Simulation summary

With PBEsol ΔSCF on r2SCAN+rVV10 geometries, we obtain for a surface Zr atom (bonded to 6 O, and to O of the adsorbate; 1.7 Å below the adsorbate-free surface's top heavy atom) beside intact adsorbed EtOH on hydroxylated monoclinic ZrO2(-111), with 4.5 bridging OH per nm² (coverage 0.75 per nm²) (remark: its lab check passed, but had no case like this; a bond of the surface opens; less sure for a transition metal in a compound) a core-level Zr 3d5/2 binding-energy shift (relative to the substrate's own line) of 0.04 eV.